Calculated properties

At the r2SCAN meta-GGA level, BeTe (F-43m) shows a lightest principal electron mass of 0.38 m₀, a m*e along the heaviest axis of 0.38 m₀, an interband spacing to the next-higher band at the electron band edge of 0.63 eV, a smallest splitting between the lowest and next conduction bands near the conduction band minimum of 0.63 eV, an energy separation between the CBM and the opposite-spin conduction band edge of 0.00 eV and a mh* along the lightest direction of 0.41 m₀. According to r²SCAN+rVV10, MgTiN2 (R-3m, rhombohedral) has a lightest principal electron mass of 0.44 m₀, a m*e along the heaviest axis of 0.57 m₀, an interband spacing to the next-higher band at the electron band edge of 2.50 eV, a smallest splitting between the lowest and next conduction bands near the conduction band minimum of 2.37 eV, an energy separation between the CBM and the opposite-spin conduction band edge of 0.00 eV and a mh* along the lightest direction of 0.35 m₀. According to r2SCAN meta-GGA, alpha-PbO2-type GeO2 (Pbcn, orthorhombic) has a lightest principal electron mass of 0.24 m₀, a m*e along the heaviest axis of 0.26 m₀, an interband spacing to the next-higher band at the electron band edge of 3.95 eV, a smallest splitting between the lowest and next conduction bands near the conduction band minimum of 3.84 eV, an energy separation between the CBM and the opposite-spin conduction band edge of 0.00 eV and a mh* along the lightest direction of 0.92 m₀. At the r2SCAN meta-GGA level, Ca12Bi7Ge12SbO48 (R-3, rhombohedral) shows a lightest principal electron mass of 1.26 m₀, a m*e along the heaviest axis of 1.36 m₀, an interband spacing to the next-higher band at the electron band edge of 0.09 eV, a smallest splitting between the lowest and next conduction bands near the conduction band minimum of 0.03 eV, an energy separation between the CBM and the opposite-spin conduction band edge of 0.00 eV and a mh* along the lightest direction of 2.48 m₀. According to r²SCAN+rVV10, Ag2SiTe2Se (Cmc21, orthorhombic) has a lightest principal electron mass of 0.09 m₀, a m*e along the heaviest axis of 0.24 m₀, an interband spacing to the next-higher band at the electron band edge of 0.67 eV, a smallest splitting between the lowest and next conduction bands near the conduction band minimum of 0.58 eV, an energy separation between the CBM and the opposite-spin conduction band edge of 0.00 eV and a mh* along the lightest direction of 0.36 m₀. According to r2SCAN meta-GGA, Cu2InBS4 (I-4) has a lightest principal electron mass of 0.24 m₀, a m*e along the heaviest axis of 0.27 m₀, an interband spacing to the next-higher band at the electron band edge of 0.85 eV, a smallest splitting between the lowest and next conduction bands near the conduction band minimum of 0.77 eV, an energy separation between the CBM and the opposite-spin conduction band edge of 0.00 eV and a mh* along the lightest direction of 1.35 m₀. According to r2SCAN meta-GGA, ordered Ge0.125Si0.875 (P-43m, cubic) has a lightest principal electron mass of 0.39 m₀, a m*e along the heaviest axis of 0.39 m₀, an interband spacing to the next-higher band at the electron band edge of 0.40 eV, a smallest splitting between the lowest and next conduction bands near the conduction band minimum of 0.30 eV, an energy separation between the CBM and the opposite-spin conduction band edge of 0.00 eV and a mh* along the lightest direction of 0.31 m₀. According to a calculation of effective masses (r²SCAN on HSE06's structure, without spin-orbit coupling), Cd2SnSiP4 (I-4) has a lightest principal electron mass of 0.15 m₀, a m*e along the heaviest axis of 0.22 m₀, an electron effective mass for density of states calculations of 0.16 m₀, an interband spacing to the next-higher band at the electron band edge of 0.29 eV, a smallest splitting between the lowest and next conduction bands near the conduction band minimum of 0.23 eV and an energy separation between the CBM and the opposite-spin conduction band edge of 0.00 eV. According to r2SCAN meta-GGA, ZnBe2Te3 (Cc, monoclinic) has a lightest principal electron mass of 0.27 m₀, a m*e along the heaviest axis of 1.48 m₀, an interband spacing to the next-higher band at the electron band edge of 0.45 eV, a smallest splitting between the lowest and next conduction bands near the conduction band minimum of 0.20 eV, an energy separation between the CBM and the opposite-spin conduction band edge of 0.00 eV and a mh* along the lightest direction of 0.37 m₀. At the r2SCAN meta-GGA level, Ga2GeTe (I-42d) shows a lightest principal electron mass of 0.05 m₀, a m*e along the heaviest axis of 0.06 m₀, an interband spacing to the next-higher band at the electron band edge of 0.65 eV, a smallest splitting between the lowest and next conduction bands near the conduction band minimum of 0.56 eV, an energy separation between the CBM and the opposite-spin conduction band edge of 0.00 eV and a mh* along the lightest direction of 0.30 m₀. At the r²SCAN+rVV10 level, AgMg2InTe4 (I-42m, tetragonal) shows a lightest principal electron mass of 0.17 m₀, a m*e along the heaviest axis of 0.20 m₀, an interband spacing to the next-higher band at the electron band edge of 1.09 eV, a smallest splitting between the lowest and next conduction bands near the conduction band minimum of 1.03 eV, an energy separation between the CBM and the opposite-spin conduction band edge of 0.00 eV and a mh* along the lightest direction of 0.75 m₀.